Computed values

Formula; Space group; Case; Method; Remark; Result
Al2O3 on GaN(0001); -; "O atom (bonded to 2 Al at 1.75 to 1.85 Å and 1 Ga at 1.96 Å; 3.9 Å from the defect's centre; 1.1 Å into the amorphous Al2O3 from the interface at the Ga face (0001) of GaN) at an N vacancy (charge +3; 1.5 Å into the GaN from the interface at the Ga face (0001) of GaN) in a stack"; r²SCAN ΔSCF on HSE06 geometries; "atoms' shifts narrowly missed their lab check; one small model of the interface; the glass has partly ordered; includes a wider rearrangement of the stack; atoms move off their sites"; O 1s BE shift (reference: mean peak position inside the amorphous Al2O3, defect absent) 0.80 eV
amorphous Ga-Zn oxide (Ga:Zn = 1:1); -; O atom (neighbours Ga at 1.92 Å (which has 4 O), Ga at 1.92 Å (4 O), Zn at 2.04 Å (5 O), Zn at 2.08 Å (4 O)), defect-free, quenched sample 3; HSE06 ΔSCF on r²SCAN geometries; "not checked against measurements; a learned potential made the glass"; O 1s binding energy relative to the average for oxygen in the defect-free film 0.40 eV
single-layer WSe2 with an amorphous HfO2 overlayer; -; "O atom (bonded to 4 Hf at 2.07 to 2.44 Å; 5.1 Å from the defect's centre; 3.0 Å into the amorphous HfO2 from the interface) at an O vacancy (charge 0; 6.4 Å into the amorphous HfO2 from the interface) in a stack"; r²SCAN ΔSCF on HSE06+D3(BJ) geometries; "atoms' shifts narrowly missed their lab check; one small model of the interface"; change in the same atom's O 1s binding energy on introducing the defect -0.04 eV
amorphous In-Ga-Zn oxide (In:Ga:Zn = 5:1:6); -; "O atom (neighbours Zn at 2.01 Å (which has 4 O), In at 2.09 Å (4 O), In at 2.24 Å (5 O), In at 2.30 Å (6 O); 2.6 Å from the defect) at an O vacancy holding one H (charge +1; as H on metal; the missing O was bonded to 3 In and 1 Zn; nearest metals Zn at 2.0 Å, In at 2.3 Å, In at 2.4 Å, In at 2.8 Å and In at 2.8 Å)"; HSE06 ΔSCF on r²SCAN geometries; "not checked against measurements; a learned potential made the glass; without the cell's charged background, about 0.2 eV higher per unit of positive charge"; O 1s binding energy relative to the average for oxygen in the defect-free film 0.58 eV
amorphous In-Ga-Zn oxide (In:Ga:Zn = 4:2:3); -; "O atom (neighbours Zn at 1.90 Å (which has 4 O), Zn at 1.95 Å (4 O), In at 2.20 Å (5 O), In at 2.32 Å (6 O); 2.52 Å from the defect) at an O vacancy with one H 3.4 Å away (charge -1; as H on metal; the missing O was bonded to 1 In, 1 Ga and 2 Zn; the metals nearest to the vacant site are In at 1.4 Å, In at 2.1 Å, In at 2.1 Å, Zn at 3.0 Å and Ga at 3.4 Å)"; r²SCAN ΔSCF; "not checked against measurements; a learned potential made the glass; metals trap two of the electrons, and in HSE06 such forms are almost never as stable as charge +1; without the cell's charged background, about 0.2 eV higher per unit of positive charge"; O 1s binding energy relative to the average for oxygen in the defect-free film -0.63 eV
bare a-Al2O3; -; O atom (bonded to H and C, and to Al of the surface) of intact adsorbed EtOH, surface concentration Γ = 0.90 nm⁻²; r²SCAN ΔSCF on r²SCAN+rVV10 geometries; "not checked against measurements; one small patch, and a learned potential made the glass; at best metastable, as a reacted form is lower"; "O 1s core-level shift relative to O bonded to H and C in gaseous EtOH 1.75 eV; initial-state part of the O 1s shift (relative to O bonded to H and C in gaseous EtOH) 2.95 eV; final-state (screening) part of the O 1s shift (relative to O bonded to H and C in gaseous EtOH) -1.20 eV"
a-In-Zn-O (cation ratio In:Zn = 1:3); -; "O atom (neighbours Zn at 1.91 Å (which has 4 O), Zn at 1.98 Å (4 O), Zn at 2.01 Å (4 O), Zn at 2.20 Å (4 O); 2.67 Å from the defect) at interstitial H (charge -1; as H on metal; nearest metals Zn at 1.6 Å, Zn at 2.4 Å, Zn at 2.4 Å, Zn at 2.7 Å and Zn at 3.2 Å)"; LAK ΔSCF on r²SCAN geometries; "not checked against measurements; a learned potential made the glass; usually not the lowest form at this charge; includes a lasting rearrangement of the glass; without the cell's charged background, about 0.2 eV higher per unit of positive charge"; O 1s binding energy relative to the average for oxygen in the defect-free film -0.26 eV
amorphous In-Zn oxide (In:Zn = 1:5); -; "O atom (of a hydroxyl; neighbours Zn at 1.97 Å (which has 4 O), Zn at 2.01 Å (4 O), Zn at 2.02 Å (4 O); H at 1.032 Å; 1.03 Å from the defect) at interstitial H (charge +1; as a hydroxyl; nearest metals Zn at 2.3 Å, Zn at 2.3 Å, Zn at 2.6 Å, Zn at 2.6 Å and Zn at 2.7 Å)"; r²SCAN ΔSCF; "a learned potential made the glass; without the cell's charged background, about 0.2 eV higher per unit of positive charge"; O 1s binding energy relative to the average for oxygen in the defect-free film 1.01 eV
a-In-Zn-O (cation ratio In:Zn = 2:1); -; "O atom (neighbours In at 2.11 Å (which has 5 O), In at 2.16 Å (5 O), In at 2.19 Å (6 O), In at 2.31 Å (6 O); 2.42 Å from the defect) at an O vacancy (charge 0; the missing O was bonded to 4 In; nearest metals In at 2.0 Å, In at 2.0 Å, In at 2.5 Å, In at 2.6 Å and In at 3.3 Å)"; HSE06 ΔSCF on r²SCAN geometries; "not checked against measurements; a learned potential made the glass; it may ionize in a larger cell; includes a lasting rearrangement of the glass"; O 1s binding energy relative to the average for oxygen in the defect-free film 0.04 eV
HfO2/SiO2 on Si(001); -; "O atom (bonded to 3 Hf at 1.99 to 2.19 Å; 2.8 Å from the defect's centre; 2.9 Å into the amorphous HfO2 from the SiO2/HfO2 interface nearest the channel's upper face) at an O vacancy (charge 0; 4.5 Å into the amorphous HfO2 from the SiO2/HfO2 interface nearest the channel's upper face) in a stack"; r²SCAN ΔSCF on HSE06 geometries; "atoms' shifts narrowly missed their lab check; one small model of the interface; without the defect, a final state kept from drawing electrons into an empty level; a final state kept from drawing electrons into an empty level"; change in the same atom's O 1s binding energy on introducing the defect -0.06 eV
amorphous SiO2 on β-Ga2O3(001); -; "O atom (bonded to 3 Ga at 1.84 to 1.92 Å; 1.3 Å into the β-Ga2O3 from the interface) in a stack"; HSE06 ΔSCF; "atoms' shifts narrowly missed their lab check; one small model of the interface"; O 1s core-level shift relative to the mean binding energy inside the β-Ga2O3 0.21 eV
non-crystalline Al2O3 layer over a non-crystalline SiO2 underlayer; -; "O atom (bonded to 2 Si at 1.73 to 1.77 Å and 1 Al at 1.81 Å; 3.3 Å from the defect's centre; 1.4 Å into the amorphous SiO2 from the interface) at an O vacancy with added H (charge +3; 0.6 Å into the amorphous Al2O3 from the interface) in a stack"; r²SCAN ΔSCF on HSE06 geometries; "atoms' shifts narrowly missed their lab check; one small model of the interface; includes a wider rearrangement of the stack; atoms move off their sites; the passivant doesn't stay bonded at the defect; includes this model's interface dipole"; O 1s BE shift (reference: mean peak position inside the amorphous Al2O3, defect absent) 4.11 eV
clean Pt(111); -; "O atom (in C12H9Co2O6; bonded to C; O-C 1.17 Å; one of 4 alike) of reacted dicobalt hexacarbonyl tert-butylacetylene (split into C12H9Co2O6 (on Pt) and H (on Pt)), surface concentration Γ = 0.94 nm⁻²"; RPBE ΔSCF on r²SCAN+rVV10 geometries; "not checked against measurements; other products may be lower"; ΔE_B(O 1s) + Φ(adsorbate-free surface), relative to gaseous Co2(CO)6(HC≡CtBu), O bonded to C -2.77 eV
SiO2 on Si0.75Ge0.25(110) strained to Si; -; "O atom (bonded to 2 Si at 1.62 Å with an angle of 141°; 2.0 Å from the defect's centre; 1.8 Å into the amorphous SiO2 from the interface) at a Si dangling bond (backed by two O and one Si) with added F (charge 0; 1.7 Å into the amorphous SiO2 from the interface) in a stack"; PBEsol ΔSCF on HSE06 geometries; "atoms' shifts narrowly missed their lab check; one small model of the interface"; "change in the same atom's O 1s binding energy on introducing the defect 0.18 eV; initial-state O 1s binding energy shift relative to the same atom in the defect-free structure 0.13 eV; screening part of the defect-induced O 1s core-level shift (same atom, with vs. without the defect) 0.05 eV"
amorphous ZrO2 on amorphous Al2O3; -; "O atom (bonded to 3 Zr at 2.12 to 2.26 Å; 4.5 Å from the defect's centre; 3.6 Å into the amorphous ZrO2 from the other interface) at an O vacancy (charge +2; 4.1 Å into the amorphous ZrO2 from the interface) in a stack"; HSE06 ΔSCF; "atoms' shifts narrowly missed their lab check; one small model of the interface; includes a wider rearrangement of the stack"; change in the same atom's O 1s binding energy on introducing the defect 0.36 eV
a-In-Ga-O (cation ratio In:Ga = 1:5); -; "O atom (neighbours Ga at 1.87 Å (which has 4 O), Ga at 1.91 Å (3 O), In at 2.20 Å (6 O); 1.95 Å from the defect) at an O vacancy holding one H (charge -1; as H on metal; the missing O was bonded to 3 Ga; nearest metals Ga at 1.6 Å, Ga at 1.8 Å, Ga at 2.5 Å, Ga at 3.4 Å and Ga at 3.6 Å)"; HSE06 ΔSCF on r²SCAN geometries; "not checked against measurements; a learned potential made the glass; metals trap two of the electrons, and in HSE06 such forms are almost never as stable as charge +1; without the cell's charged background, about 0.2 eV higher per unit of positive charge"; O 1s binding energy relative to the average for oxygen in the defect-free film -0.99 eV
a-In-Ga-O (cation ratio In:Ga = 1:2); -; "O atom (of a hydroxyl; neighbours Ga at 2.06 Å (which has 6 O), Ga at 2.08 Å (4 O), In at 2.23 Å (6 O); H at 1.034 Å; 1.03 Å from the defect) at interstitial H (charge -1; as a hydroxyl; nearest metals In at 2.5 Å, In at 2.5 Å, Ga at 2.5 Å, Ga at 2.6 Å and In at 2.6 Å)"; LAK ΔSCF on r²SCAN geometries; "a learned potential made the glass; metals trap two of the electrons, and in HSE06 such forms are almost never as stable as charge +1; without the cell's charged background, about 0.2 eV higher per unit of positive charge"; O 1s binding energy relative to the average for oxygen in the defect-free film 0.35 eV
monoclinic hafnia; -; pair made of titanium substituting for hafnium and tin substituting for hafnium, charge 0, atom: O with 1 Sn at 2.02 Å, 1 Hf at 2.04 Å and 1 Ti at 2.05 Å, 2.0 Å from the defect; r²SCAN ΔSCF; such values missed their lab check; "oxygen 1s core-electron binding energy minus its value at the same site in the defect-free lattice 0.05 eV; O 1s binding energy minus its site-averaged value in the defect-free lattice -0.19 eV; initial-state component of the oxygen 1s XPS chemical shift, referenced to the same crystallographic site in the defect-free host 0.28 eV; final-state contribution to the O 1s core-level shift relative to the same site in the perfect crystal -0.23 eV"
monoclinic zirconium dioxide; -; pair made of yttrium substituting for zirconium and germanium substituting for zirconium, charge -1, atom: O with 1 Ge at 1.85 Å, 1 Zr at 2.15 Å and 1 Y at 2.29 Å, 1.8 Å from the defect; r²SCAN ΔSCF; such values missed their lab check; "oxygen 1s core-electron binding energy minus its value at the same site in the defect-free lattice -0.16 eV; O 1s binding energy minus its site-averaged value in the defect-free lattice -0.38 eV; initial-state component of the oxygen 1s XPS chemical shift, referenced to the same crystallographic site in the defect-free host -0.26 eV; final-state contribution to the O 1s core-level shift relative to the same site in the perfect crystal 0.10 eV"
amorphous oxide with a metal composition of In:Ga:Zn = 1:4:1; -; O atom (neighbours Ga at 1.91 Å (which has 4 O), Zn at 1.98 Å (4 O), In at 2.12 Å (6 O), In at 2.24 Å (5 O)), pristine structure from quench run 7; r²SCAN ΔSCF; "not checked against measurements; a learned potential made the glass"; O 1s binding energy relative to the average for oxygen in the defect-free film 0.41 eV
low-cristobalite SiO2 (101) facet carrying trimethylsilyloxy groups at 2.4/nm² and OH at 2.4/nm²; -; "O atom (in a molecule with no bond to the surface; bonded to S; one of 2 alike) of intact adsorbed MeSO3H, surface concentration Γ = 0.61 nm⁻²"; PBEsol ΔSCF on r²SCAN+rVV10 geometries; "not checked against measurements; one of several forms of this termination"; core-level shift (CLS) of O 1s with respect to O bound to S in the free methanesulfonic acid molecule -1.26 eV
amorphous In-Ga-Zn oxide (In:Ga:Zn = 2:1:3); -; "O atom (neighbours Zn at 1.90 Å (which has 4 O), Zn at 1.97 Å (4 O), Zn at 1.99 Å (4 O), In at 2.17 Å (5 O); 2.78 Å from the defect) at an O vacancy holding one H (charge -1; as H on metal; the missing O was bonded to 1 In, 1 Ga and 1 Zn; nearest metals Zn at 1.7 Å, Ga at 1.7 Å, In at 2.3 Å, In at 2.8 Å and Zn at 3.2 Å)"; LAK ΔSCF on r²SCAN geometries; "not checked against measurements; a learned potential made the glass; it may ionize in a larger cell; metals trap two of the electrons, and in HSE06 such forms are almost never as stable as charge +1; without the cell's charged background, about 0.2 eV higher per unit of positive charge"; O 1s binding energy relative to the average for oxygen in the defect-free film -0.48 eV
h-BN; P63/mmc; C on N's site next to O on N's site, at the measured lattice, charge 0, atom: O with 3 B at 1.45 to 1.54 Å, part of the defect; PBEsol ΔSCF on r²SCAN geometries; such values missed their lab check; O 1s XPS chemical shift vs. O on the N site (q = +1) -1.38 eV
amorphous oxide with a metal composition of In:Ga:Zn = 2:1:2; -; hydroxyl's O at interstitial H (charge +1); LAK ΔSCF on r²SCAN geometries; "a learned potential made the glass; without the cell's charged background, about 0.2 eV higher per unit of positive charge; some sites aren't minima in HSE06; some sites include a lasting rearrangement of the glass"; "average O 1s chemical shift from the mean oxygen binding energy in the defect-free film (28 sites) 1.57 eV; lowest of 28 site-resolved oxygen 1s binding-energy shifts, with the oxygen mean in the defect-free film taken as zero 0.90 eV; O 1s core-level shift (CLS) from the mean O 1s BE of the defect-free film, maximum across 28 sites 2.59 eV; O 1s core-level shift (CLS) averaged over the 4 sites with 2 In as bonded neighbours and referenced to the mean O binding energy in the defect-free film 1.25 eV; mean O 1s binding-energy shift of the 3 sites coordinated by 2 In and 1 Ga, referenced to the mean for O in the defect-free film 1.42 eV; mean O 1s binding-energy shift of the 6 sites coordinated by 2 In and 1 Zn, referenced to the mean for O in the defect-free film 1.43 eV"
surface-hydroxylated anatase TiO2(001) (4.7 OH_t/nm²); -; "O atom (in Br2HOTi; bonded to H and Ti, and to Ti of the surface) of the adsorbed product of the step O-TiBr3* + H2O → O-TiBr2(OH)* + HBr (earlier: TiBr4 binds at O-H and loses Br as HBr), surface concentration Γ = 0.78 nm⁻²"; PBEsol ΔSCF on r²SCAN+rVV10 geometries; "not checked against measurements; the real surface's full reconstruction is left out; the product may have lower forms"; O 1s chemical shift referenced to the oxygen atom bonded to 2 H in the free H2O molecule -2.66 eV
amorphous oxide with a metal composition of In:Ga:Zn = 4:1:1; -; "O atom (of a hydroxyl; neighbours In at 2.21 Å (which has 5 O), In at 2.39 Å (5 O), In at 2.41 Å (5 O); H at 0.968 Å; 0.97 Å from the defect) at interstitial H (charge -1; as a hydroxyl; nearest metals In at 2.6 Å, In at 2.7 Å, In at 2.7 Å, In at 2.7 Å and In at 2.7 Å)"; LAK ΔSCF on r²SCAN geometries; "a learned potential made the glass; the structure isn't a minimum in HSE06; it may ionize in a larger cell; metals trap two of the electrons, and in HSE06 such forms are almost never as stable as charge +1; without the cell's charged background, about 0.2 eV higher per unit of positive charge"; O 1s binding energy relative to the average for oxygen in the defect-free film 1.43 eV
amorphous oxide with a metal composition of In:Ga:Zn = 1:3:6; -; "O atom (neighbours Ga at 1.92 Å (which has 4 O), Ga at 2.00 Å (4 O), Zn at 2.06 Å (4 O), Zn at 2.26 Å (4 O); 2.39 Å from the defect) at an O vacancy (charge +2; the missing O was bonded to 1 Ga and 3 Zn; nearest metals Ga at 2.0 Å, Zn at 2.1 Å, Zn at 2.7 Å, Zn at 2.8 Å and Ga at 3.4 Å)"; LAK ΔSCF on r²SCAN geometries; "not checked against measurements; a learned potential made the glass; without the cell's charged background, about 0.2 eV higher per unit of positive charge"; O 1s binding energy relative to the average for oxygen in the defect-free film 1.15 eV
clean Mo(110); -; "O atom (bonded to H and P; one of 2 alike) of intact adsorbed BuPO3H2, surface concentration Γ = 0.65 nm⁻²"; r²SCAN ΔSCF on r²SCAN+rVV10 geometries; not checked against measurements; "core-level O 1s binding-energy shift (relative to O bonded to H and P in gaseous BuPO3H2, after adding the adsorbate-free surface's work function) -1.58 eV; initial-state part of the O 1s shift (relative to O bonded to H and P in gaseous BuPO3H2, after adding the adsorbate-free surface's work function) 1.29 eV; final-state (screening) part of the O 1s shift (relative to O bonded to H and P in gaseous BuPO3H2, after adding the adsorbate-free surface's work function) -2.87 eV"
(NH2 + H)/AlN(10-10) (one Al-NH2 bond per top Al, one N-H bond per top N); -; "O atom (in C3H10AlN2O; bonded to C and Al; accepting 2 H bonds from N) of the adsorbed product of the step N-AlMe(OiPr)* + N2H4 → N-Al(OiPr)(NHNH2)* + CH4 (earlier: AlMe2(OiPr) monomer binds at N-H and loses Me as CH4), surface concentration Γ = 1.08 nm⁻²"; HSE06 ΔSCF on r²SCAN+rVV10 geometries; "not checked against measurements; the product may have lower forms"; ΔE_B(O 1s) relative to gas-phase Al(CH3)2(OiPr) (O bonded to C and Al) -1.62 eV
simulation model 2 of a non-crystalline SiO2 layer over non-crystalline InGaZnO4; -; "O atom (bonded to 1 H at 0.98 Å, 1 Si at 1.67 Å and 1 Zn at 2.13 Å; bonded to the added H; 0.1 Å into the amorphous InGaZnO4 from the interface) at an O vacancy with added H (charge +3; 0.6 Å into the amorphous InGaZnO4 from the interface) in a stack"; r²SCAN ΔSCF on HSE06 geometries; "atoms' shifts narrowly missed their lab check; one small model of the interface; includes a wider rearrangement of the stack; atoms move off their sites; the passivant doesn't stay bonded at the defect"; O 1s BE shift (reference: mean peak position inside the amorphous InGaZnO4, defect absent) 3.56 eV
a-In-Zn-O (cation ratio In:Zn = 1:1); -; "O atom (of a hydroxyl; neighbours Zn at 1.98 Å (which has 3 O), In at 2.30 Å (6 O), Zn at 2.40 Å (5 O); H at 0.991 Å; 0.99 Å from the defect) at interstitial H (charge -1; as a hydroxyl; nearest metals Zn at 2.3 Å, In at 2.5 Å, Zn at 2.5 Å, Zn at 2.7 Å and In at 3.0 Å)"; HSE06 ΔSCF on r²SCAN geometries; "a learned potential made the glass; it may ionize in a larger cell; metals trap two of the electrons, and in HSE06 such forms are almost never as stable as charge +1; includes a lasting rearrangement of the glass; without the cell's charged background, about 0.2 eV higher per unit of positive charge"; O 1s binding energy relative to the average for oxygen in the defect-free film 0.45 eV
non-crystalline HfO2 layer over a non-crystalline SiO2 underlayer; -; "added O atom (bonded to 1 Si at 1.62 Å and 2 Hf at 2.04 to 2.29 Å; 1.1 Å into the amorphous HfO2 from the interface) at interstitial O (charge -2; 1.1 Å into the amorphous HfO2 from the interface) in a stack"; PBEsol ΔSCF on HSE06 geometries; "atoms' shifts narrowly missed their lab check; one small model of the interface"; "O 1s BE shift (reference: mean peak position inside the amorphous HfO2, defect absent) -0.42 eV; initial-state contribution to the O 1s core-level shift relative to the mean line position inside defect-free amorphous HfO2 -1.08 eV; O 1s CLS, screening part (ref. mean line inside defect-free a-HfO2) 0.66 eV"